Within HSE06 on r²SCAN geometries, an O atom (bonded to 3 Ga; 3.86 Å from the defect) at interstitial H (charge +1; as a hydroxyl; nearest metals Ga at 2.5 Å, In at 2.6 Å, Ga at 2.6 Å, Ga at 2.7 Å and In at 2.8 Å) in amorphous indium-gallium oxide (1:5 In:Ga) (remark: such values missed their lab check; a learned potential made the glass) is found to have a quadrupole coupling C_Q of ¹⁷O of 6.21 MHz.
An O atom (bonded to 1 Ga and 3 Zn; 3.57 Å from the defect) at interstitial H (charge -1; as a hydroxyl; nearest metals Ga at 2.3 Å, Zn at 2.4 Å, Ga at 2.6 Å, Ga at 2.7 Å and Zn at 2.8 Å) in amorphous gallium-zinc oxide (1:2 Ga:Zn) was studied in HSE06 on r²SCAN geometries (remark: such values missed their lab check; a learned potential made the glass; it may ionize in a larger cell; metals trap two of the electrons, and in HSE06 such forms are almost never as stable as charge +1), where its quadrupole coupling C_Q of ¹⁷O equals -2.53 MHz.
An O atom (bonded to 2 Ga and 2 Zn; 3.96 Å from the defect) at interstitial H (charge -1; as a hydroxyl; nearest metals Ga at 2.4 Å, Ga at 2.4 Å, Ga at 2.6 Å, Ga at 2.9 Å and Ga at 3.0 Å) in amorphous gallium-zinc oxide (2:1 Ga:Zn) was studied in LAK on r²SCAN geometries (remark: such values missed their lab check; a learned potential made the glass; metals trap two of the electrons; includes a lasting rearrangement of the glass; the sign means little, as η is near 1), where its quadrupole coupling C_Q of ¹⁷O equals -2.62 MHz.
An O atom (bonded to 2 In and 2 Zn; 2.78 Å from the defect) at an O vacancy with two H 4.3 Å away (charge 0; as two H on metals; the missing O was bonded to 4 In; the metals nearest to the vacant site are In at 2.2 Å, In at 2.7 Å, In at 2.7 Å, In at 2.9 Å and Zn at 3.0 Å) in amorphous indium-zinc oxide (1:2 In:Zn) was studied in r2SCAN meta-GGA (remark: such values missed their lab check; a learned potential made the glass; includes a lasting rearrangement of the glass), where its quadrupole coupling C_Q of ¹⁷O equals 1.70 MHz and its field-gradient asymmetry η equals 0.36.
Within HSE06 on r²SCAN geometries, an O atom (bonded to 3 In; 2.64 Å from the defect) at an O vacancy holding one H (charge -1; as H on metal; the missing O was bonded to 3 In and 1 Ga; nearest metals In at 1.9 Å, Ga at 2.1 Å, In at 2.1 Å, In at 2.6 Å and In at 3.3 Å) in amorphous indium-gallium oxide (2:1 In:Ga) (remark: such values missed their lab check; a learned potential made the glass; the structure isn't a minimum in HSE06; it may ionize in a larger cell; metals trap two of the electrons, and in HSE06 such forms are almost never as stable as charge +1) is found to have a quadrupole coupling C_Q of ¹⁷O of 4.59 MHz.
An O atom (bonded to 2 In and 2 Ga at 1.83 to 2.58 Å) in amorphous indium gallium zinc oxide with an atomic ratio of In:Ga:Zn = 2:1:2 (pristine, quenched model 5) was studied in r²SCAN with semicore states (remark: such values missed their lab check; a learned potential made the glass), where its quadrupole coupling C_Q of ¹⁷O equals 4.35 MHz.
Within HSE06 on r²SCAN geometries, an O atom (bonded to 1 In and 3 Zn; 2.91 Å from the defect) at an O vacancy holding two H (charge 0; as two H on metals; the missing O was bonded to 4 In; nearest metals In at 2.2 Å, In at 2.3 Å, In at 2.4 Å, In at 2.8 Å and Zn at 3.0 Å) in amorphous In-Ga-Zn oxide (In:Ga:Zn = 2:1:3) (remark: such values missed their lab check; a learned potential made the glass) is found to have a quadrupole coupling C_Q of ¹⁷O of -2.15 MHz.
An O atom (bonded to 3 In and 1 Ga; 2.64 Å from the defect) at interstitial H (charge +1; as a hydroxyl; nearest metals Ga at 2.5 Å, In at 2.6 Å, Ga at 2.6 Å, In at 2.7 Å and In at 2.8 Å) in amorphous indium gallium zinc oxide with an atomic ratio of In:Ga:Zn = 3:2:1 was studied in HSE06 on r²SCAN geometries (remark: such values missed their lab check; a learned potential made the glass), where its quadrupole coupling C_Q of ¹⁷O equals 2.65 MHz.
Within r²SCAN with semicore states, an O atom (bonded to 3 In and 1 Ga at 1.87 to 2.60 Å) in amorphous In-Ga oxide (In:Ga = 1:1) (defect-free, quenched sample 8) (remark: such values missed their lab check; a learned potential made the glass) is found to have a quadrupole coupling C_Q of ¹⁷O of 3.55 MHz.
Within r2SCAN meta-GGA, an O atom (bonded to 4 In; 3.91 Å from the defect) at an O vacancy (charge +2; the missing O was bonded to 2 In and 1 Zn; nearest metals Zn at 1.7 Å, In at 2.5 Å, In at 2.6 Å, In at 3.4 Å and In at 3.5 Å) in amorphous In-Ga-Zn oxide (In:Ga:Zn = 10:1:1) (remark: such values missed their lab check; a learned potential made the glass; the sign means little, as η is near 1) is found to have a quadrupole coupling C_Q of ¹⁷O of 2.23 MHz and a field-gradient asymmetry η of 0.95.
An O atom (bonded to 1 In and 2 Zn; 3.41 Å from the defect) at an O vacancy with one H 2.0 Å away (charge -1; as H on metal; the missing O was bonded to 1 In and 3 Zn; the metals nearest to the vacant site are In at 1.6 Å, Zn at 1.9 Å, Zn at 2.1 Å, Zn at 2.6 Å and Zn at 3.3 Å) in amorphous indium-zinc oxide (1:1 In:Zn) was studied in r2SCAN meta-GGA (remark: such values missed their lab check; a learned potential made the glass; it may ionize in a larger cell; metals trap two of the electrons, and in HSE06 such forms are almost never as stable as charge +1), where its quadrupole coupling C_Q of ¹⁷O equals 2.45 MHz and its field-gradient asymmetry η equals 0.11.
Within r2SCAN meta-GGA, an O atom (bonded to 1 Ga and 3 Zn; 3.68 Å from the defect) at an O vacancy (charge +2; the missing O was bonded to 1 In, 2 Ga and 1 Zn; nearest metals In at 2.2 Å, Ga at 2.3 Å, Ga at 2.3 Å, Zn at 2.4 Å and Ga at 3.2 Å) in amorphous indium gallium zinc oxide with an atomic ratio of In:Ga:Zn = 1:2:1 (remark: such values missed their lab check; a learned potential made the glass; includes a lasting rearrangement of the glass) is found to have a quadrupole coupling C_Q of ¹⁷O of -3.35 MHz and a field-gradient asymmetry η of 0.52.
Within r2SCAN meta-GGA, an O atom (bonded to 1 In and 2 Ga; 3.43 Å from the defect) at interstitial H (charge -1; as a hydroxyl; nearest metals Ga at 2.5 Å, Ga at 2.6 Å, In at 2.8 Å, Ga at 2.8 Å and Ga at 3.6 Å) in amorphous In-Ga-Zn oxide (In:Ga:Zn = 1:4:1) (remark: such values missed their lab check; a learned potential made the glass; metals trap two of the electrons, and in HSE06 such forms are almost never as stable as charge +1) is found to have a quadrupole coupling C_Q of ¹⁷O of 5.38 MHz and a field-gradient asymmetry η of 0.19.
An O atom (bonded to 2 In and 2 Ga; 2.79 Å from the defect) at an O vacancy with one H 3.6 Å away (charge -1; as H on metal; the missing O was bonded to 3 In and 1 Ga; the metals nearest to the vacant site are Ga at 1.3 Å, In at 1.7 Å, In at 2.6 Å, In at 2.6 Å and In at 3.7 Å) in amorphous indium-gallium oxide (3:1 In:Ga) was studied in HSE06 on r²SCAN geometries (remark: such values missed their lab check; a learned potential made the glass; metals trap two of the electrons, and in HSE06 such forms are almost never as stable as charge +1), where its quadrupole coupling C_Q of ¹⁷O equals -2.22 MHz.
Within r²SCAN with semicore states, an O atom (bonded to 3 Ga at 1.79 to 2.02 Å) in amorphous indium gallium zinc oxide with an atomic ratio of In:Ga:Zn = 1:3:2 (pristine, quenched model 6) (remark: such values missed their lab check; a learned potential made the glass) is found to have a quadrupole coupling C_Q of ¹⁷O of 6.43 MHz.
Within LAK on r²SCAN geometries, an O atom (bonded to 3 In and 1 Zn; 3.70 Å from the defect) at an O vacancy holding one H (charge -1; as H on metal; the missing O was bonded to 4 In; nearest metals In at 1.8 Å, In at 1.9 Å, In at 2.1 Å, In at 2.8 Å and Ga at 3.7 Å) in amorphous indium gallium zinc oxide with an atomic ratio of In:Ga:Zn = 5:1:3 (remark: such values missed their lab check; a learned potential made the glass; it may ionize in a larger cell; metals trap two of the electrons, and in HSE06 such forms are almost never as stable as charge +1) is found to have a quadrupole coupling C_Q of ¹⁷O of -0.88 MHz.
An O atom (bonded to 1 Ga and 3 Zn; 3.27 Å from the defect) at an O vacancy (charge +2; the missing O was bonded to 2 Ga and 2 Zn; nearest metals Ga at 1.8 Å, Ga at 2.0 Å, Zn at 2.1 Å, Zn at 2.6 Å and Zn at 3.4 Å) in amorphous gallium-zinc oxide (1:1 Ga:Zn) was studied in HSE06 on r²SCAN geometries (remark: such values missed their lab check; a learned potential made the glass), where its quadrupole coupling C_Q of ¹⁷O equals 2.23 MHz.
An O atom (bonded to 2 In and 1 Zn; 3.20 Å from the defect) at an O vacancy with one H 2.4 Å away (charge -1; as H on metal; the missing O was bonded to 1 In, 1 Ga and 2 Zn; the metals nearest to the vacant site are Zn at 1.5 Å, Zn at 1.6 Å, In at 2.0 Å, Ga at 3.0 Å and Ga at 3.6 Å) in amorphous indium gallium zinc oxide with an atomic ratio of In:Ga:Zn = 1:1:2 was studied in LAK on r²SCAN geometries (remark: such values missed their lab check; a learned potential made the glass; it may ionize in a larger cell; metals trap two of the electrons, and in HSE06 such forms are almost never as stable as charge +1; includes a lasting rearrangement of the glass), where its quadrupole coupling C_Q of ¹⁷O equals 6.13 MHz.
Within HSE06 on r²SCAN geometries, an O atom (bonded to 1 In and 2 Ga; 3.92 Å from the defect) at an O vacancy holding one H (charge -1; as H on metal; the missing O was bonded to 2 In and 1 Ga; nearest metals In at 1.9 Å, In at 1.9 Å, Ga at 1.9 Å, In at 3.3 Å and Ga at 3.5 Å) in amorphous indium-gallium oxide (1:2 In:Ga) (remark: such values missed their lab check; a learned potential made the glass; metals trap two of the electrons, and in HSE06 such forms are almost never as stable as charge +1) is found to have a quadrupole coupling C_Q of ¹⁷O of 5.16 MHz.
An O atom (bonded to 1 In and 3 Zn; 2.93 Å from the defect) at interstitial H (charge +1; as a hydroxyl; nearest metals Zn at 2.4 Å, Zn at 2.5 Å, In at 2.6 Å, In at 2.7 Å and In at 2.7 Å) in amorphous indium-zinc oxide (1:3 In:Zn) was studied in LAK on r²SCAN geometries (remark: such values missed their lab check; a learned potential made the glass), where its quadrupole coupling C_Q of ¹⁷O equals 3.17 MHz.
An O atom (bonded to 3 In at 2.09 to 2.19 Å) in amorphous form of In$_{2}$O$_{3}$ (pristine, quenched model 5) was studied in LAK on r²SCAN geometries (remark: such values missed their lab check; a learned potential made the glass), where its quadrupole coupling C_Q of ¹⁷O equals 4.40 MHz.
An O atom (bonded to 4 In; 3.87 Å from the defect) at interstitial H (charge -1; as a hydroxyl; nearest metals Zn at 2.5 Å, Zn at 2.6 Å, In at 2.7 Å, In at 2.7 Å and In at 2.8 Å) in amorphous In-Zn oxide (In:Zn = 5:1) was studied in LAK on r²SCAN geometries (remark: such values missed their lab check; a learned potential made the glass; it may ionize in a larger cell; metals trap two of the electrons, and in HSE06 such forms are almost never as stable as charge +1), where its quadrupole coupling C_Q of ¹⁷O equals 1.66 MHz.
An O atom (bonded to 1 In, 1 Ga and 2 Zn; 2.86 Å from the defect) at an O vacancy (charge +2; the missing O was bonded to 1 Ga and 2 Zn; nearest metals Zn at 1.8 Å, Ga at 2.4 Å, Zn at 2.5 Å, Zn at 2.7 Å and Ga at 2.8 Å) in amorphous indium gallium zinc oxide with an atomic ratio of In:Ga:Zn = 1:3:6 was studied in LAK on r²SCAN geometries (remark: such values missed their lab check; a learned potential made the glass; includes a lasting rearrangement of the glass), where its quadrupole coupling C_Q of ¹⁷O equals 4.27 MHz.
Within r2SCAN meta-GGA, an O atom (bonded to 2 In and 1 Ga; 2.71 Å from the defect) at interstitial H (charge +1; as a hydroxyl; nearest metals Zn at 2.3 Å, Ga at 2.6 Å, In at 2.6 Å, In at 2.7 Å and Ga at 2.9 Å) in amorphous indium gallium zinc oxide with an atomic ratio of In:Ga:Zn = 2:3:1 (remark: such values missed their lab check; a learned potential made the glass) is found to have a quadrupole coupling C_Q of ¹⁷O of 4.94 MHz and a field-gradient asymmetry η of 0.43.
Within HSE06 on r²SCAN geometries, an O atom (bonded to 1 In, 1 Ga and 2 Zn; 3.04 Å from the defect) at an O vacancy (charge +2; the missing O was bonded to 2 In and 2 Zn; nearest metals Zn at 2.1 Å, In at 2.2 Å, In at 2.3 Å, Zn at 2.5 Å and Ga at 2.7 Å) in amorphous InGaZnO$_{4}$ generated with a cooling rate of 3 K/ps (remark: such values missed their lab check; a learned potential made the glass; includes a lasting rearrangement of the glass) is found to have a quadrupole coupling C_Q of ¹⁷O of -3.36 MHz.
Within LAK on r²SCAN geometries, an O atom (bonded to 1 Ga and 2 Zn at 1.82 to 1.96 Å) (the higher in coupling of 2 such) in amorphous gallium-zinc oxide (1:5 Ga:Zn) (pristine, quenched model 7) (remark: such values missed their lab check; a learned potential made the glass) is found to have a quadrupole coupling C_Q of ¹⁷O of 4.94 MHz.
An O atom (bonded to 2 In and 2 Zn; 3.50 Å from the defect) at interstitial H (charge +1; as a hydroxyl; nearest metals Zn at 2.3 Å, In at 2.6 Å, In at 2.7 Å, In at 2.7 Å and In at 2.8 Å) in amorphous In-Zn oxide (In:Zn = 2:1) was studied in HSE06 on r²SCAN geometries (remark: such values missed their lab check; a learned potential made the glass; the structure isn't a minimum in HSE06), where its quadrupole coupling C_Q of ¹⁷O equals -2.29 MHz.
Within r²SCAN with semicore states, an O atom (bonded to 2 In and 1 Zn at 1.93 to 2.08 Å) in amorphous indium gallium zinc oxide with an atomic ratio of In:Ga:Zn = 3:1:1 (pristine, quenched model 7) (remark: such values missed their lab check; a learned potential made the glass) is found to have a quadrupole coupling C_Q of ¹⁷O of 4.69 MHz.
Within LAK on r²SCAN geometries, an O atom (neighbours Ga at 1.85 Å (which has 3 O), Ga at 1.85 Å (4 O), In at 2.24 Å (6 O); 2.82 Å from the defect) at interstitial H (charge -1; as H on metal; nearest metals Ga at 1.6 Å, In at 2.0 Å, In at 3.1 Å, In at 3.3 Å and In at 3.4 Å) in amorphous indium gallium zinc oxide with an atomic ratio of In:Ga:Zn = 4:1:1 (remark: such values missed their lab check; a learned potential made the glass; usually not the lowest form at this charge; includes a lasting rearrangement of the glass) is found to have a quadrupole coupling C_Q of ¹⁷O of 6.11 MHz and a field-gradient asymmetry η of 0.64.
An O atom (bonded to 3 Ga; 3.28 Å from the defect) at an O vacancy (charge +2; the missing O was bonded to 3 Ga; nearest metals Ga at 2.0 Å, Ga at 2.2 Å, Ga at 2.2 Å, Ga at 3.1 Å and Ga at 3.6 Å) in amorphous gallium-zinc oxide (5:1 Ga:Zn) was studied in LAK on r²SCAN geometries (remark: such values missed their lab check; a learned potential made the glass; the sign means little, as η is near 1), where its quadrupole coupling C_Q of ¹⁷O equals 3.96 MHz.